## MgCaSrPAs [Cmc21]
DD-PBE0 results
calculated VBM–CBM gap: 1.79 eV

## Cu2Au8Mn [C2/m], -0.75% biaxial strain parallel to (100)
PBEsol results
calculated VBM–CBM gap: 0.00 eV